Computed values

GaIn₂SeTe₂ in I4mm, (100) face, thickness t = 8.4 Å / HSE06 hybrid DFT / density of electronic states g(E) within roughly 0.2 eV on either side of the Fermi level: 0.312 states/eV per atom